TiTaNiAu [P4mm] by GGA-PBEsol → B0 194 GPa
Na₂Tl₃Br₅ [#12] by MACE-MPA-0 (machine-learned potential) → B0 16 GPa
InAl₂As₃ [#119] by PET-OMAD-S (machine-learned potential) → B0 63 GPa
Y₃RhGa₃Si₂ [#189] by SevenNet-0 (machine-learned potential) → B0 86 GPa
Mg₂Hf₄CN [#164] by GGA-PBEsol → B0 110 GPa
Cu₃VS₃Se [#160] by GGA-PBEsol → B0 48 GPa
HfPdSi [#189] by r²SCAN → B0 180 GPa
AlNiP [#129] by HSE → B0 147 GPa
ordered Zr₂Sn₀.₂₅Ge₀.₇₅ [#107] by GGA-PBEsol → B0 120 GPa
CaLaAg₄ [#44] by GGA-PBEsol → B0 65 GPa
ordered In₀.₆₂₅Al₀.₃₇₅P [#160] by GGA-PBEsol → B0 73 GPa
SrAlGaGe₂ [#119] by GGA-PBEsol → B0 51 GPa
CsScCdBr₆ [#149] by HSE → B0 13 GPa
In₂GaAl₃P₆ [#157] by SevenNet-l3i5 (machine-learned potential) → B0 69 GPa
RbLi₂P [#166] by GGA-PBEsol → B0 23 GPa
ZnCdAl₂As₂O₂ [#4] by GGA-PBEsol → B0 80 GPa
SrMg₂Y [#225] by HSE → B0 31 GPa
Nb3Mo3Ge2Si [P-62m] by GGA-PBEsol → B0 225 GPa
PdMgSn [#216] by GGA-PBEsol → B0 86 GPa
InAl₂Ga₂PAs₄ [#8] by PET-OMAD-S (machine-learned potential) → B0 65 GPa
YZrAu2Ge2 [P3m1] by MACE-MPA-0 (machine-learned potential) → B0 93 GPa
Pd3Cu [P63/mmc] by HSEsol+SOC → B0 187 GPa
Pb₃As₄ [#215] by PET-OMat-S (machine-learned potential) → B0 24 GPa
Ca2BiSb2 [Immm] by GGA-PBEsol → B0 46 GPa
Sc2TiAlN [P4/mmm] by MACE-MPA-0 (machine-learned potential) → B0 115 GPa
Cs2TlInO4 [P2/m] by GGA-PBEsol → B0 86 GPa
Ca₃S₂Te [#164] by GGA-PBEsol → B0 53 GPa
TaNb₂Mn₃ [#123] by GGA-PBEsol → B0 246 GPa
PdAl5 [I4/mcm] by GGA-PBEsol → B0 100 GPa
MgZn₂P₂ [#164] by HSE → B0 78 GPa
InAl₂PAs₂ [#156] by r²SCAN → B0 74 GPa
RbCu₃O₂ [#164] by MACE-MPA-0 (machine-learned potential) → B0 27 GPa